r2SCAN with semicore states gives a Zn atom (bonded to 4 O at 1.86 to 2.02 Å) in amorphous In-Ga-Zn oxide (In:Ga:Zn = 2:1:2) (defect-free, quenched sample 6) (remark: such values missed their lab check; a learned potential made the glass) a ⁶⁷Zn NMR quadrupolar coupling parameter C_Q of -22.9 MHz.

HSE06 on r2SCAN geometries gives a Zn atom (with a share of the trapped electrons; neighbours O at 1.93, 2.03 and 2.15 Å; nearest metal In at 2.60 Å; 1.76 Å from the defect) at an O vacancy (charge 0; the missing O was bonded to 1 In and 2 Zn; nearest metals In at 1.2 Å, Zn at 1.8 Å, Zn at 1.8 Å, In at 3.4 Å and Zn at 3.5 Å) in non-crystalline In-Zn oxide of metal composition In:Zn = 1:1 (remark: such values missed their lab check; a learned potential made the glass) a ⁶⁷Zn NMR quadrupolar coupling parameter C_Q of -22.2 MHz and an asymmetry parameter η of the electric field gradient tensor of 0.77.

LAK on r2SCAN geometries gives a Zn atom (bonded to 4 O; 3.40 Å from the defect) at an O vacancy holding one H (charge +1; as H on metal; the missing O was bonded to 4 Zn; nearest metals Zn at 1.9 Å, Zn at 2.0 Å, Zn at 2.2 Å, Zn at 2.3 Å and Zn at 2.7 Å) in non-crystalline In-Zn oxide of metal composition In:Zn = 1:5 (remark: such values missed their lab check; a learned potential made the glass; the sign means little, as η is near 1) a ⁶⁷Zn NMR quadrupolar coupling parameter C_Q of 22.1 MHz.

HSE06 on r2SCAN geometries gives a Zn atom (bonded to 2 O and 1 H; to 3 O without the defect; 1.48 Å from the defect) at an O vacancy holding one H (charge -1; as H on metal; the missing O was bonded to 1 Ga and 3 Zn; nearest metals Zn at 1.5 Å, Ga at 1.7 Å, Zn at 2.0 Å, Zn at 2.3 Å and Ga at 3.5 Å) in amorphous In-Ga-Zn oxide (In:Ga:Zn = 1:3:6) (remark: such values missed their lab check; a learned potential made the glass; metals trap two of the electrons, and in HSE06 such forms are almost never as stable as charge +1) a ⁶⁷Zn NMR quadrupolar coupling parameter C_Q of 13.9 MHz.

HSE06 on r2SCAN geometries gives a Zn atom (bonded to 4 O; 3.51 Å from the defect) at an O vacancy with one H 2.5 Å away (charge -1; as H on metal; the missing O was bonded to 2 In, 1 Ga and 1 Zn; the metals nearest to the vacant site are In at 1.8 Å, In at 1.9 Å, In at 2.7 Å, In at 3.3 Å and Ga at 3.6 Å) in amorphous oxide with a metal composition of In:Ga:Zn = 5:1:3 (remark: such values missed their lab check; a learned potential made the glass; it may ionize in a larger cell; metals trap two of the electrons, and in HSE06 such forms are almost never as stable as charge +1) a ⁶⁷Zn NMR quadrupolar coupling parameter C_Q of 11.8 MHz.

HSE06 on r2SCAN geometries predicts that a Zn atom (bonded to 4 O; 3.96 Å from the defect) at an O vacancy (charge 0; the missing O was bonded to 1 In and 2 Zn; nearest metals Zn at 1.6 Å, Zn at 1.7 Å, In at 1.8 Å, Zn at 2.8 Å and In at 3.0 Å) in amorphous oxide with a metal composition of In:Ga:Zn = 1:1:4 (remark: such values missed their lab check; a learned potential made the glass) has a ⁶⁷Zn NMR quadrupolar coupling parameter C_Q of -34.9 MHz.

r2SCAN gives a Zn atom (bonded to 4 O; 3.64 Å from the defect) at interstitial H (charge -1; as a hydroxyl; nearest metals Zn at 2.4 Å, Zn at 2.6 Å, Zn at 2.6 Å, Zn at 2.6 Å and Zn at 2.7 Å) in non-crystalline Ga-Zn oxide of metal composition Ga:Zn = 1:2 (remark: such values missed their lab check; a learned potential made the glass; metals trap two of the electrons, and in HSE06 such forms are almost never as stable as charge +1; includes a lasting rearrangement of the glass) a ⁶⁷Zn NMR quadrupolar coupling parameter C_Q of 32.6 MHz and an asymmetry parameter η of the electric field gradient tensor of 0.25.

r2SCAN predicts that a Zn atom (bonded to 3 O and 1 H; to 4 O without the defect; 1.80 Å from the defect) at an O vacancy holding one H (charge -1; as H on metal; the missing O was bonded to 2 In and 2 Zn; nearest metals Zn at 1.8 Å, Zn at 1.9 Å, In at 2.4 Å, In at 3.1 Å and Zn at 3.5 Å) in amorphous oxide with a metal composition of In:Ga:Zn = 2:1:3 (remark: such values missed their lab check; a learned potential made the glass; the structure isn't a minimum in HSE06; it may ionize in a larger cell; metals trap two of the electrons, and in HSE06 such forms are almost never as stable as charge +1) has a ⁶⁷Zn NMR quadrupolar coupling parameter C_Q of 21.1 MHz and an asymmetry parameter η of the electric field gradient tensor of 0.16.

HSE06 on r2SCAN geometries predicts that a Zn atom (bonded to 4 O; 3.67 Å from the defect) at interstitial H (charge -1; as H on metal; nearest metals Zn at 1.7 Å, Zn at 1.7 Å, Zn at 3.2 Å, Ga at 3.3 Å and Ga at 3.3 Å) in non-crystalline Ga-Zn oxide of metal composition Ga:Zn = 1:1 (remark: such values missed their lab check; a learned potential made the glass; usually not the lowest form at this charge; the sign means little, as η is near 1) has a ⁶⁷Zn NMR quadrupolar coupling parameter C_Q of -18.7 MHz.

r2SCAN gives a Zn atom (bonded to 4 O; 3.93 Å from the defect) at an O vacancy holding two H (charge 0; as two H on metals; the missing O was bonded to 2 In and 2 Zn; nearest metals In at 2.0 Å, Zn at 2.0 Å, Zn at 2.2 Å, In at 2.7 Å and Ga at 3.3 Å) in amorphous InGaZnO4 (cooled at 3 K/ps) (remark: such values missed their lab check; a learned potential made the glass) a ⁶⁷Zn NMR quadrupolar coupling parameter C_Q of 17.0 MHz and an asymmetry parameter η of the electric field gradient tensor of 0.78.

r2SCAN gives a Zn atom (neighbours O at 1.92, 1.92, 1.97 and 1.99 Å; nearest metal Ga at 3.10 Å; 3.15 Å from the defect) at interstitial H (charge +1; as a hydroxyl; nearest metals Ga at 2.3 Å, In at 2.8 Å, Ga at 3.0 Å, Zn at 3.1 Å and Ga at 3.2 Å) in amorphous oxide with a metal composition of In:Ga:Zn = 1:4:1 (remark: such values missed their lab check; a learned potential made the glass; includes a lasting rearrangement of the glass; the sign means little, as η is near 1) a ⁶⁷Zn NMR quadrupolar coupling parameter C_Q of 12.3 MHz and an asymmetry parameter η of the electric field gradient tensor of 0.97.

LAK on r2SCAN geometries gives a Zn atom (bonded to 3 O and 1 H; to 4 O without the defect; 1.59 Å from the defect) at an O vacancy holding two H (charge 0; as two H on metals; the missing O was bonded to 4 Zn; nearest metals Zn at 1.6 Å, Zn at 2.1 Å, Zn at 2.1 Å, Zn at 2.7 Å and Zn at 3.5 Å) in non-crystalline Ga-Zn oxide of metal composition Ga:Zn = 1:5 (remark: such values missed their lab check; a learned potential made the glass; includes a lasting rearrangement of the glass) a ⁶⁷Zn NMR quadrupolar coupling parameter C_Q of -21.4 MHz.

HSE06 on r2SCAN geometries gives a Zn atom (bonded to 5 O; to 4 O without the defect; 2.44 Å from the defect) at interstitial H (charge -1; as a hydroxyl; nearest metals Zn at 2.3 Å, Zn at 2.4 Å, Zn at 2.5 Å, In at 2.5 Å and Zn at 2.8 Å) in amorphous oxide with a metal composition of In:Ga:Zn = 5:1:6 (remark: such values missed their lab check; a learned potential made the glass; it may ionize in a larger cell; metals trap two of the electrons, and in HSE06 such forms are almost never as stable as charge +1) a ⁶⁷Zn NMR quadrupolar coupling parameter C_Q of -14.4 MHz.

LAK on r2SCAN geometries predicts that a Zn atom (bonded to 5 O; 3.81 Å from the defect) at interstitial H (charge +1; as a hydroxyl; nearest metals Ga at 2.4 Å, Zn at 2.5 Å, Ga at 2.5 Å, Ga at 2.6 Å and Zn at 3.3 Å) in non-crystalline Ga-Zn oxide of metal composition Ga:Zn = 2:1 (remark: such values missed their lab check; a learned potential made the glass) has a ⁶⁷Zn NMR quadrupolar coupling parameter C_Q of -23.5 MHz.

r2SCAN gives a Zn atom (neighbours O at 1.94, 2.02 and 2.06 Å; H at 1.74 Å; nearest metal Zn at 2.75 Å; 1.74 Å from the defect) at an O vacancy holding one H (charge -1; as H on metal; the missing O was bonded to 1 In and 3 Zn; nearest metals Zn at 1.9 Å, Zn at 2.1 Å, Zn at 2.1 Å, In at 2.2 Å and Zn at 3.1 Å) in non-crystalline In-Zn oxide of metal composition In:Zn = 1:3 (remark: such values missed their lab check; a learned potential made the glass; it may ionize in a larger cell; metals trap two of the electrons, and in HSE06 such forms are almost never as stable as charge +1) a ⁶⁷Zn NMR quadrupolar coupling parameter C_Q of -18.0 MHz and an asymmetry parameter η of the electric field gradient tensor of 0.27.

r2SCAN predicts that a Zn atom (bonded to 4 O; 3.80 Å from the defect) at an O vacancy (charge +2; the missing O was bonded to 3 In; nearest metals In at 2.3 Å, In at 2.5 Å, In at 3.2 Å, In at 3.6 Å and In at 3.7 Å) in non-crystalline In-Zn oxide of metal composition In:Zn = 5:1 (remark: such values missed their lab check; a learned potential made the glass; includes a lasting rearrangement of the glass) has a ⁶⁷Zn NMR quadrupolar coupling parameter C_Q of -25.7 MHz and an asymmetry parameter η of the electric field gradient tensor of 0.78.

r2SCAN predicts that a Zn atom (bonded to 4 O; to 5 O without the defect; 3.96 Å from the defect) at an O vacancy (charge +2; the missing O was bonded to 2 In and 1 Ga; nearest metals In at 2.0 Å, Ga at 2.1 Å, In at 2.7 Å, Zn at 3.1 Å and Ga at 3.1 Å) in amorphous In-Ga-Zn oxide (In:Ga:Zn = 4:1:1) (remark: such values missed their lab check; a learned potential made the glass; the sign means little, as η is near 1) has a ⁶⁷Zn NMR quadrupolar coupling parameter C_Q of -15.1 MHz and an asymmetry parameter η of the electric field gradient tensor of 0.95.

r2SCAN predicts that a Zn atom (bonded to 4 O; to 6 O without the defect; 2.51 Å from the defect) at an O vacancy (charge +2; the missing O was bonded to 2 Ga and 2 Zn; nearest metals Ga at 2.2 Å, Ga at 2.4 Å, Zn at 2.5 Å, Zn at 2.8 Å and Ga at 3.4 Å) in non-crystalline Ga-Zn oxide of metal composition Ga:Zn = 5:1 (remark: such values missed their lab check; a learned potential made the glass) has a ⁶⁷Zn NMR quadrupolar coupling parameter C_Q of -29.2 MHz and an asymmetry parameter η of the electric field gradient tensor of 0.30.

r2SCAN with semicore states gives a Zn atom (bonded to 4 O at 1.95 to 2.11 Å) in amorphous In-Ga-Zn oxide (In:Ga:Zn = 1:2:1) (defect-free, quenched sample 6) (remark: such values missed their lab check; a learned potential made the glass) a ⁶⁷Zn NMR quadrupolar coupling parameter C_Q of 26.7 MHz.

r2SCAN with semicore states gives a Zn atom (bonded to 4 O at 1.96 to 2.03 Å) in non-crystalline In-Zn oxide of metal composition In:Zn = 1:2 (defect-free, quenched sample 5) (remark: such values missed their lab check; a learned potential made the glass) a ⁶⁷Zn NMR quadrupolar coupling parameter C_Q of 22.4 MHz.

r2SCAN with semicore states gives a Zn atom (bonded to 4 O at 1.92 to 2.01 Å) in amorphous oxide with a metal composition of In:Ga:Zn = 2:3:1 (defect-free, quenched sample 6) (remark: such values missed their lab check; a learned potential made the glass) a ⁶⁷Zn NMR quadrupolar coupling parameter C_Q of -17.9 MHz.

HSE06 on r2SCAN geometries gives a Zn atom (bonded to 4 O; 3.94 Å from the defect) at an O vacancy (charge +2; the missing O was bonded to 3 In and 1 Zn; nearest metals In at 2.2 Å, In at 2.4 Å, Zn at 2.7 Å, In at 2.7 Å and Zn at 2.9 Å) in amorphous oxide with a metal composition of In:Ga:Zn = 3:1:1 (remark: such values missed their lab check; a learned potential made the glass) a ⁶⁷Zn NMR quadrupolar coupling parameter C_Q of 14.9 MHz.